[MACE-MPA-0 (machine-learned potential)] IrNi₃GeSi₃ (space group Pm, No. 6): E_form = -0.50 eV/atom
[DFT (PBE)] GaBP₂ (space group I2₁2₁2₁, No. 24): E_form = -0.25 eV/atom
[PBE+D3(BJ)] Ga₃AlN₂As₂ (space group P3m1, No. 156): E_form = -0.21 eV/atom
[r2SCAN meta-GGA] ordered Cs₀.₅Na₀.₅I (space group P3̄m1, No. 164): E_form = -1.71 eV/atom
[DFT (PBE)] ScCuOTe (space group Pmm2): E_form = -1.42 eV/atom
[PBEsol+D3(BJ)] chalcopyrite CuGaS₂: E_form = -0.72 eV/atom
[DFT (PBEsol)] MnS2 (space group Pa-3), spins ferromagnetic: E_form = -0.61 eV/atom [observed: MnS2 (hauerite, Pa-3): formation enthalpy = -223.8 kJ/mol (298 K)]
[MACE-MPA-0 (machine-learned potential)] ZrHfGe₂Si₂ (space group C2, No. 5): E_form = -0.47 eV/atom